Simulation summary

When the gas-phase reaction SiH2(CH3)2 → Si(CH3)2 + H2 is calculated with PBE0-D3(BJ) (remark: not checked against measurements), the reaction enthalpy at 298 K is 242.7 kJ/mol and the reaction entropy at 298 K and 1 bar is 135 J/(mol K).
When the antiphase boundary on (100) in CuAu (space group P4/mmm, No. 123) (with a shift of 1/2[011]) is calculated with r²SCAN (remark: this method missed its lab check), the fault energy is 78.1 mJ/m².